- YRh2GaSi [P4/nmm], (100) surface, 8.1 Å film: HSE06 (remark: doubtful) density of states N(E) averaged over approximately E_F ± 0.2 eV 0.382 states/eV per atom